Computed values

Crystal, Space group, Method, Remark, net spin moment [Bohr magnetons per atom]
NaCr2O4, P-3, r²SCAN, -, 0.71
cubic ZnCo2O4 (zinc cobalt oxide), No. 227, r²SCAN+U, -, 0.00
orthorhombic Tl2CuAuTe2 (thallium copper gold telluride), No. 31, r²SCAN+rVV10, -, 0.00
monoclinic Na3NiFe2O6 (sodium nickel iron oxide), No. 12, r²SCAN+U, the magnetic order is undecided, 0.00
KNi2S2, I4/mmm, r²SCAN, the magnetic order is undecided, 0.56
TiMoH4, R-3m, r²SCAN, -, 0.00
tetragonal La2Ni2O5 (lanthanum nickel oxide), No. 123, r²SCAN+U, -, 0.00
orthorhombic PbHgF3 (lead mercury fluoride), No. 64, r²SCAN, -, 0.00
orthorhombic MoZnTeO6, No. 18, r²SCAN+D4, -, 0.00
Rb3Cr4O12, R3, r²SCAN+U, -, 0.00
lacunar spinel Nb4GaS8, -, GGA-PBE, -, 0.00
orthorhombic HfOsB (hafnium osmium boride), No. 62, GGA-PBE, -, 0.00
tetragonal TiNbC2 (titanium niobium carbide), No. 123, r²SCAN, -, 0.00
Ca4VO5, R-3m, r²SCAN+U+rVV10, -, 0.00
Sc5Pd2Pt8Al5, I4/m, GGA-PBE, -, 0.00
triclinic Mn10Fe10B19 (manganese iron boride), No. 1, r²SCAN, -, 1.09
LiMoNF5, P-1, r²SCAN, -, 0.00
orthorhombic Na2PdAs2 (sodium palladium arsenide), No. 63, r²SCAN, -, 0.00
orthorhombic AuHgSBr, No. 51, HSE06+D3, -, 0.00
Li6AlP3, Imm2, LAK, -, 0.00
rhombohedral SmI3 (samarium iodide), No. 148, r²SCAN+rVV10, 4f moments left out, 0.00
orthorhombic LiBiO3 (lithium bismuth oxide), No. 52, r²SCAN, -, 0.00
hexagonal PaPtGe (protactinium platinum germanide), No. 186, r²SCAN, -, 0.00
tetragonal intermetallic Sc2MgGa2, No. 127, r²SCAN, -, 0.00